According to ωB97X-D3(BJ), the gas-phase abstraction Rh(MeCp)(chd) + H → Rh(cyclo[CH2CHCHCHCHCH])(MeCp) + H2 (chd: 1,3-cyclohexadiene) has an activation entropy ΔS‡ at 298 K and 1 bar for the doublet pathway from isolated reactants of -96.3 J/(mol K) and a zero-point energy correction to the activation enthalpy from separated reactants (doublet pathway) of -6.6 kJ mol⁻¹.

According to rev-vdW-DF2//r²SCAN+rVV10, the ligand transfer F* + Al(NMe2)3 → NMe2* + AlF(NMe2)2, which hands NMe2 to a top Zn atom (originally bonded to 4 F and 1 O) on fluorinated w-ZnO(10-10) (11.9 F/nm²) (periodic surface cell, 1.34 nm² in area) (remark: not checked against measurements; the surface is metastable, as it has a lower form) has an energy of the separated products relative to the separated reactants of -1.14 eV and a reaction energy with the surface in its lowest-energy configuration found, separated reactants to separated products of -1.12 eV.

According to a mean-field microkinetic model on RPBE//rev-vdW-DF2 (worse than guessing on published processes), thermal ALD of TiN on N/Ti-terminated TiN(100) from Ti(C6H6)2, then (CH3)2NNH2 (doses: 10 Pa for 2 s then 100 Pa for 10 s, with 5 s purges) (remark: this model missed its lab check; the model lacks some of a nitride's states, so a lack of growth may be false; growth from the precursor alone may be false; the model has no sink for the precursor's carbon, so any that stays limits growth; no growth of TiN; that may be false, as this functional puts deposition too far uphill) has a net growth per cycle (GPC) of N at 400 °C of 0.00 atoms/nm² and a net growth per cycle (GPC) of Ti at 400 °C of 0.00 atoms/nm².

According to rev-vdW-DF2//r²SCAN+rVV10, the reaction N-H* + Al(OMe)3 → N-Al(OMe)2* + MeOH (first ligand exchange) on β-Si3N4(0001) slab with 6.0 NH2 and 6.0 NH surface sites per nm² (simulation box cross-sectional area: 1.50 nm2) (remark: r2SCAN+rVV10 missed its lab check on barriers; a higher saddle may lie on the way; a lower path may exist) has a barrier height ΔE‡ referenced to the adsorbed reactant state of 1.47 eV, an energy of the activated complex with the isolated reactants taken as zero of -0.46 eV and a reverse barrier from the adsorbed products of 0.65 eV.

According to HSE, a Mn-for-Al substitution (Mn_Al) in AlInP2 (P-4m2) has a shortest Mn–P bond length, q = 0 of 2.42 Å, an off-center displacement of Mn (charge state 0) of 0.01 Å, a shortest Mn–P bond length, q = -1 of 2.46 Å and an off-center displacement of Mn (charge state -1) of 0.00 Å.

At the ωB97M-V//PBE0-D3(BJ) level, the gas-phase reaction MoCl5(NCMe) → MoCl5 + MeCN (NCMe: acetonitrile) (remark: this method missed its lab check) shows a Gibbs energy change on reaction at 298 K and 1 bar of 17 kJ mol⁻¹, a Gibbs energy change on reaction at 500 K and 1 bar of -14 kJ mol⁻¹ and a Gibbs energy change on reaction at 700 K and 1 bar of -44 kJ mol⁻¹.

At the PBE0-D3(BJ)/SMD//B3LYP-D4 with no outer waters level, the aqueous conversion of [RuO(C3H2O4)(H2O)3] (octahedral, triplet, ligand bound by 2 carboxyl O) to [Ru(C3H2O4)(OH)2(H2O)2] (octahedral, singlet, ligand bound by 2 carboxyl O) (balanced by liquid water; ligand, in any protonation state: malonate) (remark: not checked against measurements) shows a ΔG°(25 °C) of 27.9 kJ mol⁻¹.

At the DD-PBE0 on HSE06 geometries level, Ti on Hf's site next to interstitial O in monoclinic HfO2 (P21/c) (charge -1, spin 1/2, about C1 symmetry, nucleus: O with 1 O at 2.03 Å and 3 Hf at 2.08 to 2.22 Å, 2.03 Å from the atom with the most spin) (remark: this charge is never the stable one) shows a ¹⁷O hyperfine coupling (Axx + Ayy + Azz)/3 of -49.6 MHz, a ¹⁷O anisotropic hfi parameter (A∥ − a)/2 of -65.4 MHz, a quadrupolar coupling constant χ of oxygen-17 of -4.23 MHz and a Voronoi atomic spin population ρ of 0.387 electrons.